First-principles data

According to HSE06, hexagonal lead carbodiimide (PbCN2) (space group P63/mmc, hexagonal) (same cell size and shape as SnCN2) has a calculated smallest direct gap of 2.906 eV.
At the MACE-MPA-0 (machine-learned potential) level, hexagonal NiFe3 (space group P63/mmc, hexagonal) (P = 8 GPa) shows a volume of 11 Å³/atom.